Simulation summary

crystal & symmetry & case & theory & strain energy [meV atom⁻¹] & average in-plane stress (tensile positive) [GPa] \\
\hline
In5Ga2P5As2 & R3m & -1.5% biaxial strain in the (0001) plane & PBEsol & 4.929 & -2.181 \\
SiO2 & Ibam, No. 72 & -2.4% biaxial strain in the (010) plane & rigid-ion Morse (force field) & 6.657 & -3.772 \\